Computed values

MoWPt2 [C2/m] was studied in vdW-DF2, where its DOS near E$_F$ (about ±0.4 eV) equals 0.755 states/eV per atom and its ΔE$_{mix}$ vs. Pmma MoPt and Pmma WPt equals -2.824 meV atom⁻¹.
A neutral Sc vacancy (14-fold site) in Sc3P [Pnma] (32-atom cell) was studied in DFT-LDA, where its DOS near E$_F$ (about ±0.4 eV) equals 1.222 states/eV per atom.